cotunnite HfO2 [Pnma], electrons by r2SCAN + spin-orbit coupling → thermoelectric power at 600 K and a carrier density of 1e+18 cm⁻³ -580 μV K⁻¹, thermoelectric power at 600 K and a carrier density of 1e+19 cm⁻³ -382 μV K⁻¹, thermoelectric power at 600 K and a carrier density of 1e+20 cm⁻³ -192 μV K⁻¹, thermoelectric power at 600 K and a carrier density of 1e+21 cm⁻³ -54 μV K⁻¹
Sr3SbAs [P21/c] by r2SCAN and r2SCAN+rVV10 → high-frequency dielectric constant 8.11, ε_ion 7.43, n 2.85, birefringence δ 0.019, below-gap reflectance 0.231, electronic polarizability 29.5 Å³ per formula unit
La2Hf2O7 (LHO) [Cmc2_1] by r2SCAN meta-GGA → spontaneous polarization 10.7 μC/cm2, barrier height for polarisation switching, upper bound 27.2 meV per atom, upper limit on the depth of the polar energy well 27.2 meV per atom, ideal polarisation reversal field (upper limit) 43.4 MV/cm, energy of the nonpolar reference structure relative to the polar phase 27.2 meV per atom
ZnZrO3 [R-3c], electrons by r2SCAN + spin-orbit coupling → thermoelectric power at 600 K and a carrier density of 1e+18 cm⁻³ -498 μV K⁻¹, thermoelectric power at 600 K and a carrier density of 1e+19 cm⁻³ -303 μV K⁻¹, thermoelectric power at 600 K and a carrier density of 1e+20 cm⁻³ -130 μV K⁻¹, thermoelectric power at 600 K and a carrier density of 1e+21 cm⁻³ -84 μV K⁻¹
rhodochrosite (MnCO3) [R-3c], at 300 K by r2SCAN+U → lattice thermal conductivity along the a axis within a single 100 nm grain 5.4 W/(m K), intragranular κ_lat along the b axis (grain size 100 nm) 5.4 W/(m K), c-axis lattice thermal conductivity of a single 100 nm grain 4.8 W/(m K)
ZnCrO4 [Cmcm] by r2SCAN meta-GGA → highest lattice vibrational frequency 1025 1/cm, ωLO,max at Γ 1025 1/cm, phonon band centre 403 1/cm, Debye characteristic temperature from the first moment of the phonon spectrum 772 K, widest gap in the phonon density of states 295 1/cm, zero-point energy 74.9 meV per atom
HfW2O8 (hafnium tungstate) [P-3m1], negative charge carriers (e⁻) by r2SCAN + spin-orbit coupling → thermoelectric power at 600 K and a carrier density of 1e+18 cm⁻³ -615 μV K⁻¹, thermoelectric power at 600 K and a carrier density of 1e+19 cm⁻³ -418 μV K⁻¹, thermoelectric power at 600 K and a carrier density of 1e+20 cm⁻³ -230 μV K⁻¹, thermoelectric power at 600 K and a carrier density of 1e+21 cm⁻³ -90 μV K⁻¹
CaGaF5 [C2/c] by r2SCAN meta-GGA → high-frequency dielectric constant 2.06, ε_ion 4.30, n 1.43, birefringence δ 0.005, below-gap reflectance 0.032, electronic polarizability 6.08 Å³ per formula unit